First-principles data

polar orthorhombic (Pca21) ZrO2 with Sr on 3.12% of the cation sites and compensating vacancies on 1.56% of the O sites, stress-free, one quasi-random Zr31SrO63 cell, uniform polarization reversal through the tetragonal structure; r²SCAN+rVV10; volume per cation site (at the transition state) 34.25 Å³; computed band gap (at the transition state) 4.17 eV